r²SCAN ΔSCF on r²SCAN+rVV10 geometries predicts that a surface Co atom (bonded to 9 Co, and to Cl of the adsorbate; 0.1 Å above the adsorbate-free surface's top heavy atom; one of 3 alike) beside the adsorbed product of the step MoO2Cl2 → MoO2Cl* + Cl* on bare Co(0001) (coverage 1.19 per nm²) (remark: its lab check passed, but had no case like this; its calibration, in a metal, may not carry over; the product may have lower forms; about the mean of a spin-split line) has an EB(Co 2p3/2) (EF = 0, calibrated to one experimental line) of 778.26 eV.